Computed values

LiNd₂S₃ (Immm, #71) by r2SCAN, from the optical spectrum => plasma energy of the free electrons 3.78 eV
PrNdSb₄ (C2/m, #12) by r2SCAN, from the optical spectrum => plasma energy of the free electrons 3.89 eV
Sc₆O (P3̄1m, #162) by r2SCAN+rVV10, from the optical spectrum => plasma energy of the free electrons 1.64 eV
ZrTa₂C₃ (Immm, #71) by r2SCAN, from the optical spectrum => plasma energy of the free electrons 6.79 eV